{"compound": "SiO2(101) surface (α-cristobalite) bearing 4.9 OH/nm² as single silanols", "system": "reaction O-Sn(NMe2)3* + H2O + H2O → O-Sn(NMe2)2(OH)* + HNMe2 + H2O (co-reactant's ligand exchange; following O-H* + Sn(NMe2)4 → O-Sn(NMe2)3* + HNMe2; the grafted Sn is bonded to one O of the surface), 1.63 nm² cell", "method": "transition-state theory on RPBE//r²SCAN+rVV10", "remark": "r2SCAN+rVV10 missed its lab check on barriers; the products lie above the transition state", "log₁₀ of the first-order rate constant for reaction from the adsorbed state, in s⁻¹, at 100 °C": 4.7, "log₁₀ of the first-order rate constant for reaction from the adsorbed state, in s⁻¹, at 200 °C": 6.1, "log₁₀ of the first-order rate constant for reaction from the adsorbed state, in s⁻¹, at 300 °C": 7.1, "log₁₀ of the first-order rate constant for reaction from the adsorbed state, in s⁻¹, at 400 °C": 7.7}
{"compound": "mono-F-terminated Si(100)-(2×1) (one F bonded to each dimer atom)", "system": "etch step (*Si)SiF3 → *SiF + SiF2(g) (SiF2 leaving; once the site has reacted with 2 F2; Ge in place of one of the site's Si neighbours), 1.18 nm² cell", "method": "transition-state theory on RPBE//r²SCAN+rVV10", "remark": "r2SCAN+rVV10 missed its lab check on barriers; the products lie above the transition state", "log10(k/s⁻¹) for barrier crossing at 25 °C": -19.5, "log10(k/s⁻¹) for barrier crossing at 250 °C": -5.5, "log10(k/s⁻¹) for barrier crossing at 600 °C": 2.0}
{"compound": "H-covered Si(001)-2×1, with its top three layers of Ge", "system": "reaction H* + H* → H2(g) (recombinative desorption) at the two atoms of one dimer (Ge-H and Ge-H), 2.36 nm² cell", "method": "transition-state theory on HSE06-D3(BJ)//r²SCAN+rVV10", "remark": "r2SCAN+rVV10 missed its lab check on barriers; a higher saddle may lie on the way; other bonds change too; the surface rearranged as it relaxed", "log10(k/s⁻¹) at 400 °C": -2.7, "log10(k/s⁻¹) at 600 °C": 1.1, "log10(k/s⁻¹) at 800 °C": 3.5, "log10(k/s⁻¹) at 1000 °C": 5.1}